First-principles data

- monoclinic HfO$_{2}$ in No. 14, pair made of F replacing O and Sr replacing Hf, ground-state structure at each charge state q: DD-r²SCAN (remark: not checked against measurements) lowest principal value of the elastic dipole (positive if it expands the crystal) (charge -1, Fermi level at the valence band top) 12.8 eV, middle principal value of the elastic dipole (positive if it expands the crystal) (charge -1, Fermi level at the valence band top) 16.7 eV, highest principal value of the elastic dipole (positive if it expands the crystal) (charge -1, Fermi level at the valence band top) 24.8 eV
- α-Al$_{2}$O$_{3}$ in No. 167, Ru replacing Al, charge +1, spin 1, about C1 symmetry, nucleus: Al with 6 O at 1.83 to 2.02 Å, 2.85 Å from the atom with the most spin: PBEsol on HSE06 geometries (remark: the isotropic part lacks core polarization) isotropic ²⁷Al hyperfine coupling a 9.58 MHz, axial ²⁷Al hyperfine coupling b (A∥ = a + 2b) 1.03 MHz
- (2×1)-reconstructed Si(100) surface with each dimer atom capped by one Br, surface Br atom (bonded to In of the adsorbate; 3.0 Å above the adsorbate-free surface's top heavy atom) beside reacted InMe3 (split into C2H6BrIn (with Br from the slab, with no bond to the surface) and CH3 (on Si)), adsorbate coverage of 0.85 per nm²: HSE06 ΔSCF on r²SCAN+rVV10 geometries (remark: its lab check passed, but had no case like this; other products may be lower) core-level Br 3d5/2 binding energy (from the vacuum level of the adsorbate-free surface, calibrated to one measured line) 73.37 eV
- α-AlF3(01-12) at its fivefold site, reaction Al(CF3COO)* + 2 F* → Al vacancy + AlF2(CF3COO)(g) at a top Al atom (originally bonded to 5 F), 1.92 nm² cell: RPBE//r²SCAN+rVV10 (remark: not checked against measurements) desorption energy of the etch product 3.53 eV